DFT results

| Formula | Space group | System | Theory | Remark | Result |
|---|---|---|---|---|---|
| ZrCu2Ga | Fm-3m | Al substituting for Ga, 1 in 8 | BEEF-vdW | - | substitution energy -0.28 eV |
| Fe$_{2}$Al | I4/mmm, no. 139 | - | N12 | - | density of states within about 0.2 eV of the Fermi level 0.848 states/eV per atom; mean Fermi velocity 2.914 10⁵ m/s; spin polarisation near the Fermi level -42.73 %; largest spin moment on one atom 2.091 μB |
| NaInSe2 | R-3m | - | DFT-PBEsol | - | formation energy -0.80 eV/atom |
| PbZnTe$_{2}$ | - | 2D sheet | DFT-r2SCAN | doubtful | electron affinity 4.13 eV |
| L12 Pt$_{3}$Al | - | Pd$_{Al}$, 12.5% Pd | MS0 | - | density of states within about 0.4 eV of the Fermi level 0.684 states/eV per atom |
| Sc$_{2}$O$_{2}$ClBr | Pmm2, no. 25 | 2D sheet, 3 layers | r2SCAN+D3(BJ) | - | cleavage energy 0.24 J/m2 |
| Ba3Ga2 | - | (110) film, about 12 Å thick | DFT-HSE06 | - | density of states within about 0.2 eV of the Fermi level 0.648 states/eV per atom |
| Cu2ZnSiSe4 | Pmn21 | Ni substituting for Si, 1 in 4 | DFT-PBEsol | doubtful: the moment doesn't fit the electron count, so bands are partly filled on this k-mesh | net spin moment of the cell 1.716 μB; largest spin moment on one atom 0.835 μB |
| SrCa$_{5}$Ni$_{3}$Si$_{9}$ | Amm2, no. 38 | - | SevenNet-l3i5 (machine-learned potential) | - | formation energy -0.48 eV/atom |
| NbW$_{2}$ (100) | Cmmm, no. 65 | 6.4 Å film | DFT-r2SCAN | - | surface energy 3.86 J/m2 |
| TiTe (titanium monotelluride) | P4/nmm, no. 129 | V$_{Te}^{0}$, 32-atom cell | rVV10 | - | density of states within about 0.4 eV of the Fermi level 0.837 states/eV per atom |
| Ta$_{3}$W$_{2}$Mo$_{3}$ (100) | Immm, no. 71 | 4.8 Å film | DFT-PBEsol | - | density of states within about 0.2 eV of the Fermi level 1.332 states/eV per atom |
| Ni2AgAl3 | P3m1 | Cu substituting for Ni (6-fold site), 1 in 8 | optB88-vdW | doubtful: it includes the strain energy of another functional's geometry | substitution energy 0.73 eV |
| Zn$_{4}$SeTe$_{2}$S | Cm, no. 8 | - | PET-OMat-S (machine-learned potential) | - | volume 25.6 Å³/atom |
| CoAuCu$_{4}$Sn$_{6}$ (100) | C2/m, no. 12 | 12.5 Å film | HSE12 | doubtful: it includes the strain energy of another functional's geometry | surface energy 1.00 J/m2 |
| La$_{8}$Ru$_{3}$Pt$_{2}$ | P-1, no. 2 | Pt$_{La}^{0}$ (site 2 of 4), 26-atom cell, from the pure elements | DFT-HSE06 | doubtful: it includes the strain energy of another functional's geometry | formation energy 0.66 eV |
| CsPbInBr4Cl2 | C2 | - | DD-PBE0 | - | calculated band gap 4.87 eV |
| Sr2FeO3 | Immm | (010) surface, 7.6 Å film | DFT-r2SCAN | - | electron affinity 1.67 eV |
| PNF$_{2}$ | Cmc2$_{1}$, no. 36 | As$_{P}$, 1 in 8 | HSE06+D3 | - | calculated widest gap near the Fermi level 6.321 eV; calculated gap between filled and empty levels 6.321 eV |
| BaTiO$_{3}$ (barium titanate) | Amm2, no. 38 | Ti$_{Ba}^{0}$, 30-atom cell, from the pure elements | DFT-r2SCAN | - | formation energy 3.34 eV |
| Ge5SSe3Te | R3m | (11-20) surface, 5.9 Å film | BLYP | - | electron affinity 3.85 eV |
| CaAg3In | I4mm | (100) surface, 8.2 Å film | DFT-r2SCAN | doubtful | density of states within about 0.2 eV of the Fermi level 0.499 states/eV per atom |
| Mg$_{2}$PdAu$_{8}$ | C2/m, no. 12 | - | DFT-PBEsol | - | bulk modulus 149 GPa |
| PtNi$_{2}$Si$_{3}$ (11-20) | R3m, no. 160 | 5.6 Å film | r2SCAN+rVV10 | doubtful: it includes the strain energy of another functional's geometry | surface energy 1.85 J/m2 |